Calculated properties

According to r²SCAN+rVV10, bis(ethylcyclopentadienyl)ruthenium adsorbed on a full inhibitor layer of bis(dimethylamino)dimethylsilane (bound by SiMe2(NMe2)2 → SiC6H17N2* + ½ H2; 0.7 per nm²) on bare cobalt(0001) (1.47 nm² periodic slab model) has a d(H_ads–Co_surf), shortest of 2.47 Å, a precursor Ru height above the top non-hydrogen atom of the undisturbed layer of -0.1 Å and a Bader charge of the adsorbate of -0.10 e.